DFT results

## C12H11I2N2ORh in #2
r2SCAN+rVV10 results
mean Bader atomic volume of nitrogen: 11.6 Å3
mean Bader atomic volume of hydrogen: 6.4 Å3
mean Bader atomic volume of rhodium: 14.0 Å3
mean Bader atomic volume of carbon: 10.5 Å3
mean Bader atomic volume of oxygen: 19.3 Å3
mean Bader atomic volume of iodine: 49.6 Å3

## Au in Fm-3m
r2SCAN results
mean Bader atomic volume of gold: 17.5 Å3

## Ag1 I4 Mn1 O12 in #2
r2SCAN+rVV10 results
mean Bader atomic volume of silver: 18.5 Å3
mean Bader atomic volume of manganese: 7.8 Å3
mean Bader atomic volume of iodine: 16.0 Å3
mean Bader atomic volume of oxygen: 14.0 Å3

## Ba2 Pd1 Zn7 in #115
r2SCAN results
mean Bader atomic volume of barium: 26.5 Å3
mean Bader atomic volume of palladium: 23.6 Å3
mean Bader atomic volume of zinc: 20.0 Å3

## Cu6 Fe1 Pd12 in #148
r2SCAN results
mean Bader atomic volume of iron: 10.5 Å3
mean Bader atomic volume of palladium: 15.3 Å3
mean Bader atomic volume of copper: 11.4 Å3

## Cr1 V6 W5 in #71
r2SCAN results
mean Bader atomic volume of vanadium: 10.4 Å3
mean Bader atomic volume of tungsten: 19.0 Å3
mean Bader atomic volume of chromium: 13.2 Å3

## KAu2O4 in I41/a
r2SCAN results
mean Bader atomic volume of potassium: 18.8 Å3
mean Bader atomic volume of gold: 17.1 Å3
mean Bader atomic volume of oxygen: 13.6 Å3

## Ti6P2N in C2/m
r2SCAN results
mean Bader atomic volume of titanium: 11.9 Å3
mean Bader atomic volume of phosphorus: 20.7 Å3
mean Bader atomic volume of nitrogen: 11.5 Å3